First-principles data

According to RPBE on rescaled r2SCAN geometries, cleavage through a sheet of interstitial He in the (111) plane of Ir (Fm-3m) (3.91 He per nm² or 1 per 4 primitive cells of the plane, neutral cell, cut between atomic planes 2.22 Å apart) (remark: not checked against measurements) has a segregation energy per He atom from the bulk to the relaxed fracture surface (negative for an embrittler) of -6.51 eV, a relaxed (W_sep − W_sep,pure)/W_sep,pure of -96.2 % and an ideal work of separation to form two relaxed surfaces of 0.159 J m⁻².